Calculated properties

optB88-vdW//rev-vdW-DF2 gives Cl transfer to the surface (SiHCl3* → SiHCl2* + Cl*) on the Si-terminated NbSi2(10-12) slab with a preadsorbed F layer of 11.7 atoms nm⁻² (1.53 nm² surface supercell) (remark: the same calculation in rev-vdW-DF2 missed its lab check on clean surfaces' barriers; the layer has a lower arrangement that the search missed; the barrier may be too high, as the path starts above the reactants' lowest state; the surface itself rearranges; counts from the reactant's rearranged layer; the top may be too high, as its layer is in a higher form than the reactant's; may include a further rebuilding of the surface) a transition-state energy referenced to the vapor-phase reactant of 1.04 eV.

LAK on r²SCAN geometries predicts that an H atom (neighbours Zn at 1.63 Å (which has 3 O), Zn at 1.82 Å (3 O); nearest O at 2.77 and 2.79 Å) at an O vacancy holding one H (charge 0; as H on metal; the missing O was bonded to 1 In and 2 Zn; nearest metals Zn at 1.7 Å, Zn at 2.0 Å, In at 2.3 Å, Zn at 3.0 Å and Zn at 3.1 Å) in amorphous In-Ga-Zn oxide (In:Ga:Zn = 1:1:2) (remark: a learned potential made the glass; this form is never the stable one in HSE06) has a s-orbital spin population in the atom's PAW sphere of 0.010 electrons.

r²SCAN predicts that a Zn atom (bonded to 4 O; 3.31 Å from the defect) at an O vacancy (charge 0; the missing O was bonded to 3 In and 1 Zn; nearest metals Zn at 1.6 Å, In at 2.0 Å, In at 2.0 Å, In at 2.9 Å and In at 3.1 Å) in amorphous oxide of In and Zn in the atomic ratio 1:1 (remark: such values missed their lab check; a learned potential made the glass; the sign means little, as η is near 1) has a ⁶⁷Zn NMR quadrupolar coupling parameter C_Q of -16.3 MHz and an asymmetry parameter of the nuclear quadrupole interaction of 0.91.

r²SCAN+rVV10 on rescaled r²SCAN geometries gives I trapped at a vacancy in Al (space group Fm-3m) (I next to 12 Al, including the vacancy's formation, I taken from I2 gas) (remark: not checked against measurements) an energy of solution ΔE_sol (ZPE not included) of 3.02 eV and an energy of dissolution (r2SCAN ZPVE included) of 3.03 eV.

HSE predicts that the beryllium-zinc pair (Be_Ga–Zn_Ga) in wurtzite GaN (space group P6_3mc, #186) (N↑ − N↓ equivalent to 1 μB at q = +1 and 0 μB at q = 0) (remark: one charge is never the lowest (negative U); from an extrapolated curve; such barriers missed their lab check, and real ones can be far lower) has a Marcus-theory energy barrier to electron capture, initial charge +1 of 0.53 eV, a classical barrier for hole capture at charge state 0 (configuration-coordinate diagram) of 0.05 eV and a Marcus barrier for valence-band hole capture by the 0 charge state of 0.05 eV.

DLPNO-CCSD(T)/CBS//B3LYP-D4 plus ωB97M-V/SMD solvation gives the aqueous reaction HCl + Al(OH)2(OAlCl2(H2O))(H2O) → AlCl3(H2O) + Al(OH)3(H2O) (undissociated molecules at 1 mol/L in pure water, no explicit solvent) (remark: checked against only a few measurements) a reaction Gibbs energy ΔrG at 25 °C of 10.2 kJ/mol.

HSE predicts that Mg on Si's site next to S on O's site in α-quartz SiO2 (space group P3221) (charge +1, spin 1/2, about C1 symmetry, nucleus: Si with 3 O at 1.59 to 1.61 Å and 1 S at 2.32 Å, 2.32 Å from the atom with the most spin) (remark: this charge is never the stable one) has an integrated spin magnetization in the atom's Voronoi volume of 0.006 electrons, a s-orbital spin population in the atom's PAW sphere of -0.002 electrons, a p contribution to the site's PAW-sphere spin magnetisation of -0.003 electrons and an atomic d spin population ρd (PAW sphere) of 0.001 electrons.

r²SCAN predicts that cleavage on the (0001) plane of ZnO (space group P63mc) (wurtzite structure, cut between atomic planes 1.98 Å apart, with Zn outermost on one side and O on the other) (remark: not checked against measurements) has a maximum traction under rigid separation of 29.3 GPa and a separation δ at maximum traction of 0.45 angstrom.

HSE predicts that the magnesium-nitrogen pair (Mg_B–N_B) in h-BN (space group P6_3/mmc, #194) (at the measured lattice, charge +2, spin 1/2, about C1 symmetry, nucleus: N with 3 N at 1.27 to 1.36 Å, part of the defect, 4.04 Å from the atom with the most spin) has a principal component of A(¹⁴N) with the smallest absolute value of -0.11 MHz, a ¹⁴N A-tensor eigenvalue of intermediate magnitude of 0.20 MHz, a largest-magnitude principal value of the ¹⁴N hyperfine tensor of -1.20 MHz and a core spin-polarisation contribution to the ¹⁴N Fermi contact term of 0.28 MHz.

r²SCAN with semicore states gives a Ga atom (bonded to 4 O at 1.82 to 1.96 Å) in amorphous oxide of In and Ga in the atomic ratio 1:2 (melt-quench model no. 6, without defects) (remark: such values missed their lab check; a learned potential made the glass; the sign means little, as η is near 1) a NQCC C_Q for Ga-71 of 35.7 MHz.

LDA on r²SCAN+rVV10 geometries gives a free-standing (100) film of 6 cation layers cut from antipolar orthorhombic (Pbca) ZrO2 (indexed on a 10.1 × 5.3 × 5.1 Å cell, bare) (remark: not checked against measurements; it may have no barrier to the lower form; only metastable) a γ_surf (mean of both faces) of 1.95 J m⁻², an energy with respect to the bulk monoclinic (P21/c) phase of 569.0 meV per cation and a vacuum-level difference ΔE_vac between the two sides (absolute value) of 0.00 eV.

r²SCAN ΔSCF on r²SCAN+rVV10 geometries gives a Zr atom (in Cl3Zr; bonded to 3 Cl, and to 2 O of the surface) of the adsorbed product of the step ZrCl4 → ZrCl3* + Cl* on bare monoclinic HfO2(-111) (coverage 0.76 per nm²) (remark: its lab check passed, but had no case like this; its calibration, in a metal, may not carry over; the product may have lower forms; less sure for a transition metal in a compound) a Zr 3d5/2 binding energy (referenced to the vacuum level of the adsorbate-free surface, calibrated to one measured line) of 187.59 eV.

ωB97M-V/SMD//B3LYP-D4 predicts that intermediate 1 for Si-N cleavage of Si(NH2)2(OH)-NHSiH3 (Si3N4 cluster model) by HF in aqueous solution (1 further explicit water, etchant at 1 mol/L, associative path; at this point: adduct) has a Si-N WBO (bond to leaving group) of 0.75, an IAO charge on the central Si atom of 1.82 e, a leaving-nitrogen IAO charge of -1.19 e and a Wiberg bond index of the newly formed Si–F bond of 0.48.

GGA-PBEsol predicts that N interstitial at a prismatic ⟨a⟩ edge dislocation in Zr (space group P6_3/mmc, #194) (slip vector 1/3⟨11-20⟩, slip plane (1-100), dislocation line parallel to [0001], linear defect density 1 per 10.2 Å) has a dNN(N) in the bulk of 2.22 angstrom and a Lowdin charge of N, bulk of -0.62 e.

LAK on r²SCAN geometries gives an O atom (bonded to 1 In and 2 Ga; 3.44 Å from the defect) at interstitial H (charge -1; as a hydroxyl; nearest metals Ga at 2.4 Å, Zn at 2.4 Å, In at 2.5 Å, In at 2.8 Å and Ga at 3.3 Å) in amorphous InGaZnO4 (cooled at 3 K/ps) (remark: such values missed their lab check; a learned potential made the glass; it may ionize in a larger cell; metals trap two of the electrons, and in HSE06 such forms are almost never as stable as charge +1; includes a lasting rearrangement of the glass) an oxygen-17 quadrupolar coupling C_Q of 4.24 MHz.

TASK on r²SCAN geometries gives Pmc21 MgZnO2 doped with 1.3×10^21 cm^-3 Zr on Mg sites (6.25% substitution) (ordered alloy, periodically repeated neutral dopants, lattice constants fixed at the undoped r2SCAN values, no SOC) (remark: not checked against measurements) an average energy of the second-lowest Zr d state in the conduction band above the valence-band edge of 6.56 eV, an E_min − E_VBM of the second-lowest Zr d level in the conduction band of 6.26 eV, a second-lowest Zr d CB-level top, E − E_VBM of 6.87 eV, an occupation of the second-lowest conduction-band Zr d level of 0.0 % and a share on Zr of the second-lowest Zr d level in the conduction band of 46 %.

rev-vdW-DF2 gives niobium incorporated at one Al lattice site 2.9 Å beneath the NiAl(100) surface (Al-terminated) (remark: this method missed its lab check on pure metals) a segregation energy relative to the equivalent site 5.7 Å below the surface (negative if this site is favored) of -0.22 eV.

HSE06-D3(BJ)//r²SCAN+rVV10 with a CCSD(T) cluster correction predicts that the etch step F(g) → F (on its neighbour Si), with the surface's Si-Si parted (the first reaction of F• near the Si-Si back bond of (*Ge)(*Si)SiF2; once the site has reacted with 1 F2; Ge in place of one of the site's Si neighbours) on F-terminated Si(100)-(2×1), one F per dimer atom (surface unit cell of 1.18 nm²) (remark: not checked against measurements) has a reaction energy from the separated reactants to the product of -2.89 eV.

HSE predicts that an ordinary As-As bond with 2 additional fluorine atoms close to the interface between an Al2O3 overlayer and As-terminated In0.5Ga0.5As(001) (1.2 Å inside In0.5Ga0.5As from interface 2, where its bottom As-terminated (001) surface meets Al2O3) (remark: one site in one model; a lower state of another sort isn't counted; includes a wider rearrangement of the stack; not checked against measurements) has a binding energy (positive if bound) relative to 2 separate atoms of interstitial F 8.6 Å into the In0.5Ga0.5As (Fermi level at the VBM of In0.5Ga0.5As) of 3.28 eV.

r²SCAN+rVV10 gives a single Ti adatom on Ir(111) under 1.5% of biaxial tension a shortest distance to an Ir atom at the most stable adsorption site of 2.37 angstrom, a Δz from the clean surface's topmost atom, at the most stable binding site of 1.73 angstrom, a Bader charge at the most stable site of 1.34 e, a Hirshfeld spin moment (absolute value) of the adsorbed atom at its global-minimum adsorption site of 0.00 μ_B and an energy cost of moving from the fcc to the hcp hollow of -0.302 eV.

HSE predicts that Co on Hf's site in HfSiO4 (space group I41/amd) (charge -1, spin 2, about C2v symmetry, nucleus: Hf with 8 O at 2.10 to 2.28 Å, 3.49 Å from the atom with the most spin, mean of 2 alike) (remark: hardly checked against measurements for such a metal; the isotropic part lacks core polarization) has an A_iso(¹⁷⁷Hf) of -1.31 MHz and a ¹⁷⁷Hf dipolar HFC A_dip (A∥ = A_iso + 2A_dip) of -0.09 MHz.

RPBE on r²SCAN geometries gives vacancy-mediated chromium diffusion in Ni2Si (space group Pnma, #62) (Ni-site species + V_Ni pair, cell setting with b < a < c) (remark: not checked against measurements; activation energies built on it missed their lab check) an Em along [010] of 1.37 eV, an upper bound on Em for in-plane migration in (100) of 1.60 eV, an upper limit on the migration energy for diffusion in all three dimensions of 1.66 eV and an E_saddle,max (solute hops) − E_min (solute–vacancy pair) of 1.07 eV.

G0W0@ωB97X-D3(BJ)//ωB97X-D3(BJ) gives gaseous RhCp(CO)(SMe2) (name: carbonyl(cyclopentadienyl)(dimethyl sulfide)rhodium) (remark: not checked against measurements) an electron binding energy of occupied level 7, numbered downward from the highest with degenerate levels taken together of 10.6 eV, an electron binding energy of occupied level 8, numbered downward from the highest with degenerate levels taken together of 12.3 eV, an electron binding energy of occupied level 9, numbered downward from the highest with degenerate levels taken together of 12.9 eV, an electron binding energy of occupied level 10, numbered downward from the highest with degenerate levels taken together of 13.3 eV, an electron binding energy of occupied level 11, numbered downward from the highest with degenerate levels taken together of 13.8 eV and an electron binding energy of occupied level 12, numbered downward from the highest with degenerate levels taken together of 14.5 eV.

HSE06 on r²SCAN geometries predicts that an O atom (bonded to 4 Zn; 3.50 Å from the defect) at an O vacancy (charge +2; the missing O was bonded to 4 Zn; nearest metals Zn at 1.9 Å, Zn at 1.9 Å, Zn at 2.1 Å, Zn at 2.3 Å and Zn at 3.4 Å) in amorphous In-Zn oxide (In:Zn = 1:5) (remark: such values missed their lab check; a learned potential made the glass; includes a lasting rearrangement of the glass) has an oxygen-17 quadrupolar coupling C_Q of -2.26 MHz.

RPBE//rev-vdW-DF2 predicts that Si2Cl6* → 2 SiCl3* on Mo-precovered, Si-terminated Mo3Si(110) (17.7 Mo nm⁻²) (1.35 nm² surface supercell) (remark: only an estimate, as no saddle converged; a reactant or product has no intact minimum) has a transition-state energy referenced to the vapor-phase reactant of -0.09 eV.

optB88-vdW//rev-vdW-DF2 gives (CH3)2NNH2 adsorbed on Mo(110) precovered with 2.3 (Cp) per nm² (1.75 nm² cell) (remark: the same calculation in rev-vdW-DF2 missed its lab check on clean surfaces) an adsorption energy E_ads (negative = bound) of -1.22 eV.

HSE predicts that the boron-germanium pair (B_Al–Ge_Al) in wurtzite AlN (space group P6_3mc, #186) (charge 0, spin 1/2, about C1 symmetry, nucleus: Al with 4 N at 1.85 to 1.90 Å, 3.24 Å from the atom with the most spin) (remark: this charge is never the stable one; the isotropic part lacks core polarization) has a ²⁷Al principal hyperfine constant Aii (smallest in magnitude) of 35.2 MHz, an aluminum-27 A-tensor principal value ranked second by magnitude of 35.3 MHz and a largest-magnitude principal value of the ²⁷Al hyperfine tensor of 43.6 MHz.

r²SCAN+rVV10 + transition-state theory with a kT/h prefactor predicts that a Ga dangling bond (backed by two Sb and one O) near the interface of Al2O3 on Ga-terminated GaSb(001) (0.2 Å into the GaSb from interface 1, the upper cation-terminated (001) face of GaSb against Al2O3, total charge 0, reaction: Ga• + H2O → Ga-OH + H) (remark: one path at one site in one model; more than one step, with one saddle converged; the released atom ends up bonded, not free; the reactants have a lower arrangement; not checked against measurements) has a log10 of the ZPE-corrected forward rate constant in s⁻¹ at 125 °C of 9.6 and a log10 of the ZPE-corrected forward rate constant in s⁻¹ at 400 °C of 11.2.

r²SCAN+rVV10 gives the reaction Si-O + H2S → Si-SH + H-O of one molecule with one Si-O bond in CH2-bridged OSG (SiCOH) with CH2 at 25% of the bridging sites (modeled as Si32C16O48H32) (pre-reaction complex at a representative 1.63 Å Si–O bond, attacked Si coordinated by 4 O, leaving O by 2 Si at 144° to that bond) (remark: the glass is a bond-switching model) a Bader charge on the attacked Si atom of 3.28 e, a Bader charge on the leaving O atom of -1.64 e, a Bader charge of the sulfur from the molecule of 0.02 e and an AIM charge on the hydrogen atom being transferred of -0.01 e.

ωB97M-V//ωB97X-D3(BJ) predicts that the gas-phase protolysis of the tantalum complex Ta(N(CH3)2)5 by H2O2 to give Ta(N(CH3)2)4(OOH) + HN(CH3)2 (remark: this method missed its lab check on transition metals' reaction enthalpies) has a 298 K reaction enthalpy of -73.1 kJ/mol, a Gibbs free energy of reaction at 100 °C and 1 bar of -79.4 kJ/mol, a Gibbs free energy of reaction at 200 °C and 1 bar of -80.8 kJ/mol, a Gibbs free energy of reaction at 300 °C and 1 bar of -82.1 kJ/mol and a Gibbs free energy of reaction at 400 °C and 1 bar of -83.4 kJ/mol.

RPBE//r²SCAN+rVV10 predicts that the etch step (*N)3Si(NH2) + HF(g) + NH3(g) → (*N)3SiF + NH3(g) + NH3(g) (HF replacing NH2, with NH3 as the proton's relay) on β-Si3N4(10-10) slab capped with 4.5 NH2/nm² and 4.5 NH/nm² (1.32 nm² supercell) (remark: r2SCAN+rVV10 missed its lab check on barriers) has an energy barrier measured from the path's initial state of 0.78 eV.

HSE06 on r²SCAN geometries gives a Zn atom (neighbours O at 1.92, 1.97 and 1.98 Å; H at 1.66 Å; nearest metal Zn at 2.52 Å; 1.66 Å from the defect) at interstitial H (charge -1; as H on metal; nearest metals Zn at 1.7 Å, Zn at 1.7 Å, Ga at 2.9 Å, Zn at 3.2 Å and Zn at 3.2 Å) in amorphous oxide of Ga and Zn in the atomic ratio 1:5 (remark: such values missed their lab check; a learned potential made the glass; usually not the lowest form at this charge) a ⁶⁷Zn NMR quadrupolar coupling parameter C_Q of -15.7 MHz and an asymmetry parameter of the nuclear quadrupole interaction of 0.78.